Calculated properties

O vacancy with 2 N in place of 2 O beside it near the interface of amorphous Al2O3 on ZnO(11-20), depth in a-Al$_{2}$O$_{3}$ = 0.5 Å, relative to interface 1 by HSE06 (remark: one site in one model) -> total spin magnetic moment (q = +1) 1 μB, largest Hirshfeld-projected spin on any one atom, an N atom, charge state +1 0.78 μB